DFT results

- ZnGeO₃ (P2₁/m, no. 11): optB88-vdW (remark: doubtful) hole mass (harmonic mean over directions) 2.181 m_e
- Li₂PbCrO₄ (I-42m, no. 121): LC-ωPBE volume 12 Å³ per atom
- Hf3Ti2O10 (R-3m): PBEsol hole mass (harmonic mean over directions) 0.700 m_e
- SbGaO3 (P4mm): HSE06+BSE refractive index at 589 nm with excitons 2.634
- C₂H₂N₆O₄ (P2₁/c, no. 14), at 4 gigapascals: HSE06+D3(BJ) calculated band gap 4.7 eV
- CoAgPtNiAl₄ (Pmmm, no. 47): r2SCAN magnetic moment 0.1 μB per atom
- Mg₂Ti₂Ir₂InAl (P-4m2, no. 115), -0.5% (001) biaxial strain: r2SCAN (remark: doubtful) electron effective mass 3.79 electron masses
- Mn₃Ir₂PdNi₆ (Pmm2, no. 25): PET-OMat-S (machine-learned potential) shear modulus (Hill average) 96.06 GPa, Young's modulus (Hill average) 243.1 GPa, Poisson's ratio (Hill average) 0.265, longitudinal speed of sound in a polycrystal 5.152 km/s, transverse speed of sound in a polycrystal 2.913 km/s, elastic Debye temperature 417.6 K
- TaC (P6₃/mmc, no. 194): r2SCAN density of states within about 0.2 eV of the Fermi level 0.388 states/eV per atom, mean Fermi velocity 6.845 10⁵ m/s
- AgZnAlSe₃ (Cc, no. 9): HSE06 energy relative to the Cm order with 71% unlike pairs -2.542 meV/atom
- Fe₉Co₂Ni (P4/mmm, no. 123): SevenNet-0 (machine-learned potential) bulk modulus 206 GPa
- Ag₃In₅ (Pmmm, no. 47): HSE06 (remark: doubtful: it includes the strain energy of another functional's geometry) formation energy 0.0 eV per atom
- HfZr2Ag (P4/mmm), -2% biaxial strain in the (110) plane: AM05 density of states within about 0.2 eV of the Fermi level 0.827 states/eV per atom, mean Fermi velocity 2.923 10⁵ m/s
- BeAg₂GeSe₄ (Ama2, no. 40): MACE-MPA-0 (machine-learned potential) volume 24 Å³ per atom
- L10 NiPt, +2.4% (100) biaxial strain: PET-OMat-S (machine-learned potential) volume 14 Å³ per atom
- La₂Al₂Ge (Cmcm, no. 63): r2SCAN lattice constant a 4.162 Å, lattice constant b 26.99 Å, lattice constant c 4.600 Å, density 5.198 g/cm³, mean distance to the nearest neighbour 2.848 Å